* low quartz (SiO2), C-Cu pair (C_Si–Cu_i), charge +2, spin 1/2, about C1 symmetry, nucleus: O with 2 Si at 1.65 to 1.68 Å and 1 Cu at 2.14 Å, 2.14 Å from the atom with the most spin: HSE06 ¹⁷O isotropic hyperfine coupling constant -40.8 MHz, A_dip(¹⁷O) (A∥ = A_iso + 2A_dip) -12.1 MHz, C_Q(¹⁷O) 4.56 MHz, nuclear quadrupole coupling asymmetry η 0.82, Voronoi spin population of the atom 0.063 electrons, site-projected net spin of s character (PAW sphere) 0.005 electrons
* monoclinic HfO2 (P21/c), Si-H pair (Si_Hf–H_i), charge 0, spin 1/2, about C1 symmetry, nucleus: O with 3 Hf at 2.06 to 2.16 Å, 2.85 Å from the atom with the most spin: r²SCAN on HSE06 geometries (remark: this charge is never the stable one; in a test radical the isotropic part was over 25% off the all-electron value) ¹⁷O isotropic hyperfine coupling constant -21.8 MHz, A_dip(¹⁷O) (A∥ = A_iso + 2A_dip) -3.19 MHz
* α-Al2O3, substitutional Cu on the Al site (Cu_Al), charge +1, spin 1/2, about C1 symmetry, nucleus: O with 3 Al at 1.88 to 1.98 Å and 1 Cu at 1.99 Å, 1.99 Å from the atom with the most spin: DD-PBE0 on HSE06 geometries ¹⁷O isotropic hyperfine coupling constant -45.5 MHz, A_dip(¹⁷O) (A∥ = A_iso + 2A_dip) -31.4 MHz, C_Q(¹⁷O) -4.40 MHz, Voronoi spin population of the atom 0.176 electrons
* beta-Ga2O3, substitutional Fe on the Ga site (Fe_Ga), charge +1, spin 2, on the Ga site with 6 O at a mean 2.00 Å, about C1 symmetry, nucleus: O with 2 Ga at 1.84 to 1.94 Å and 1 Fe at 1.96 Å, 1.96 Å from the atom with the most spin: HSE06 (remark: the ground state is unsure) ¹⁷O isotropic hyperfine coupling constant -20.9 MHz, A_dip(¹⁷O) (A∥ = A_iso + 2A_dip) -4.41 MHz, C_Q(¹⁷O) 4.52 MHz, nuclear quadrupole coupling asymmetry η 0.50, Voronoi spin population of the atom 0.183 electrons, site-projected net spin of s character (PAW sphere) 0.011 electrons
* ZrHfO4 (Pc), substitutional Ti on the Hf site (Ti_Hf), polar orthorhombic phase, Hf and Zr in alternate (001) planes, charge +1, spin 1/2, about C1 symmetry, nucleus: O with 1 Ti at 1.89 Å, 1 Zr at 2.25 Å and 1 Hf at 2.52 Å, 2.29 Å from the atom with the most spin: DD-PBE0 on HSE06 geometries (remark: a lower, rearranged state exists) ¹⁷O isotropic hyperfine coupling constant -39.4 MHz, A_dip(¹⁷O) (A∥ = A_iso + 2A_dip) -58.6 MHz, C_Q(¹⁷O) -5.62 MHz, Voronoi spin population of the atom 0.369 electrons
* antiferrodistortive TiSrO3, vacancy-vacancy pair (V_O–V_Ti), charge -1, spin 1/2, on the O site with 4 Sr and 2 Ti at a mean 2.49 Å, about C1 symmetry, nucleus: O with 1 Ti at 2.00 Å and 4 Sr at 2.49 to 3.06 Å, with the most spin: PBEsol on HSE06 geometries (remark: this charge is never the stable one; some of the distortion may be the host's own) ¹⁷O isotropic hyperfine coupling constant -20.1 MHz, A_dip(¹⁷O) (A∥ = A_iso + 2A_dip) -89.0 MHz, C_Q(¹⁷O) -9.96 MHz, Voronoi spin population of the atom 0.607 electrons
* wurtzite ZnO, substitutional Cu on the Zn site (Cu_Zn), charge +1, spin 1, about C1 symmetry, nucleus: O with 1 Cu at 1.91 Å and 3 Zn at 1.99 to 2.02 Å, 1.91 Å from the atom with the most spin: HSE06 ¹⁷O isotropic hyperfine coupling constant -6.72 MHz, A_dip(¹⁷O) (A∥ = A_iso + 2A_dip) 5.20 MHz, Voronoi spin population of the atom 0.117 electrons, site-projected net spin of s character (PAW sphere) 0.003 electrons, local p-channel spin population (PAW-sphere projection) 0.106 electrons
* InGaZnO4 (P2/m), interstitial F, Ga and Zn ordered in rows, charge 0, spin 1/2, about Cs symmetry, nucleus: O with 2 Ga at 1.81 to 2.00 Å, with the most spin: HSE06 ¹⁷O isotropic hyperfine coupling constant -33.7 MHz, A_dip(¹⁷O) (A∥ = A_iso + 2A_dip) -92.6 MHz, C_Q(¹⁷O) -8.57 MHz, nuclear quadrupole coupling asymmetry η 0.80, Voronoi spin population of the atom 0.566 electrons, site-projected net spin of s character (PAW sphere) 0.008 electrons
* bixbyite In2O3 (Ia-3), N-Si pair (N_O–Si_In), charge +1, spin 1/2, on the In site with 6 O at a mean 2.19 Å, about C1 symmetry, nucleus: O with 1 Si at 1.68 Å and 2 In at 2.44 to 2.45 Å, 2.86 Å from the atom with the most spin: HSE06 (remark: this charge is never the stable one) ¹⁷O isotropic hyperfine coupling constant -5.44 MHz, A_dip(¹⁷O) (A∥ = A_iso + 2A_dip) -4.44 MHz, C_Q(¹⁷O) -4.62 MHz, nuclear quadrupole coupling asymmetry η 0.53, Voronoi spin population of the atom 0.024 electrons, site-projected net spin of s character (PAW sphere) 0.001 electrons
* anatase TiO2, substitutional Fe on the Ti site (Fe_Ti), charge -2, spin 2, about D2d symmetry, nucleus: O with 2 Ti at 1.87 to 1.88 Å and 1 Fe at 2.11 Å, 2.11 Å from the atom with the most spin, mean of 2 alike: r²SCAN on HSE06 geometries (remark: in a test radical the isotropic part was over 25% off the all-electron value) ¹⁷O isotropic hyperfine coupling constant -12.3 MHz, A_dip(¹⁷O) (A∥ = A_iso + 2A_dip) -2.60 MHz
* rutile SnO2, substitutional Fe on the Sn site (Fe_Sn), charge +1, spin 3/2, about D2h symmetry, nucleus: O with 1 Fe at 1.93 Å and 2 Sn at 2.12 Å, 1.93 Å from the atom with the most spin, mean of 2 alike: DD-PBE0 on HSE06 geometries (remark: the ground state is unsure) ¹⁷O isotropic hyperfine coupling constant -5.44 MHz, A_dip(¹⁷O) (A∥ = A_iso + 2A_dip) 5.89 MHz, Voronoi spin population of the atom -0.040 electrons
* sinoite (Si2N2O), H interstitial (H_i), charge 0, spin 1/2, about Cs symmetry, nucleus: O with 2 Si at 1.62 Å, 2.44 Å from the atom with the most spin: PBEsol on HSE06 geometries (remark: this charge is never the stable one) ¹⁷O isotropic hyperfine coupling constant -15.8 MHz, A_dip(¹⁷O) (A∥ = A_iso + 2A_dip) -3.75 MHz, C_Q(¹⁷O) -5.07 MHz, Voronoi spin population of the atom 0.023 electrons
* hafnon (HfSiO4), vacancy-vacancy pair (V_O–V_O), charge +1, spin 1/2, about C2v symmetry, nucleus: O with 1 Si at 1.66 Å and 2 Hf at 2.13 to 2.28 Å, 1.66 Å from the atom with the most spin, mean of 2 alike: DD-PBE0 on HSE06 geometries ¹⁷O isotropic hyperfine coupling constant -3.19 MHz, A_dip(¹⁷O) (A∥ = A_iso + 2A_dip) -5.32 MHz, C_Q(¹⁷O) -2.78 MHz, Voronoi spin population of the atom 0.032 electrons
* beta-Si3N4, O interstitial (O_i), charge -1, spin 1/2, about Cs symmetry, nucleus: O with 1 Si at 1.76 Å, part of the defect and with the most spin: HSE06 (remark: this charge is never the stable one) ¹⁷O isotropic hyperfine coupling constant -44.0 MHz, A_dip(¹⁷O) (A∥ = A_iso + 2A_dip) -121 MHz, C_Q(¹⁷O) -12.2 MHz, nuclear quadrupole coupling asymmetry η 0.47, Voronoi spin population of the atom 0.762 electrons, site-projected net spin of s character (PAW sphere) 0.011 electrons
* monoclinic ZrO2 (P21/c), interstitial N, charge +2, spin 1/2, about C1 symmetry, nucleus: O with 3 Zr at 2.04 to 2.15 Å, 2.56 Å from the atom with the most spin: PBEsol on HSE06 geometries ¹⁷O isotropic hyperfine coupling constant -3.71 MHz, A_dip(¹⁷O) (A∥ = A_iso + 2A_dip) -1.92 MHz, C_Q(¹⁷O) -0.62 MHz, Voronoi spin population of the atom 0.011 electrons